Simulation summary

| Crystal | Space group | Method | Remark | ΔH$_{mix}$ relative to NiTeBr (C2/m) and AlTeBr (C2/m) [meV per atom] |
|---|---|---|---|---|
| AlNi$_3$Te$_4$Br$_4$ | No. 1 | r2SCAN+D3(BJ) | doubtful: it includes the strain energy of another functional's geometry | 25.40 |